{"compound": "GaN(10-10), with one F on each top Ga and one H on each top N", "system": "surface Ga atom (bonded to 3 N, and to Cl of the adsorbate; 1.6 Å below the adsorbate-free surface's top heavy atom) beside reacted HfCl4 (turned into Cl4FHf (with F from the slab, on F and Ga)), coverage 1.01 per nm²", "method": "HSE06 ΔSCF on r²SCAN+rVV10 geometries", "remark": "its lab check passed, but had no case like this; its calibration, in a metal, may not carry over; other products may be lower", "binding energy E_b of the gallium 2p3/2 level with respect to the vacuum level of the surface without adsorbates (calibrated to one measured line) [eV]": 1124.25}
{"compound": "clean monoclinic HfO₂(001) slab", "system": "surface Hf atom (bonded to H and 6 O; 1.1 Å below the adsorbate-free surface's top heavy atom) beside reacted trisilylamine (split into H8NSi3 (on Hf and O) and H (on Hf)), adsorbate coverage of 0.95 per nm²", "method": "PBEsol ΔSCF on r²SCAN+rVV10 geometries", "remark": "its lab check passed, but had no case like this; the surface is metastable, as it has a lower form; other products may be lower; less sure for a transition metal in a compound", "ΔE_B(Hf 4f7/2) relative to the substrate line [eV]": 0.00}
{"compound": "NiCp2 adsorbed on Ni/Si-terminated NiSi(111) precovered with 5.2 CH3 per nm²", "system": "in-plane cell area 1.54 nm²", "method": "rev-vdW-DF2", "q_Bader(ads) [e]": -1.04, "change in work function due to adsorption [eV]": -0.08, "highest harmonic vibrational frequency of the adsorbate [cm^-1]": 3160}
{"compound": "gaseous PMe2(tBu)", "system": "name: (tert-butyl)dimethylphosphine", "method": "binary-encounter-Bethe (BEB) theory on G0W0 levels//ωB97X-D3(BJ)", "remark": "not checked against measurements", "electron energy at the peak of the ionisation cross section [eV]": 69}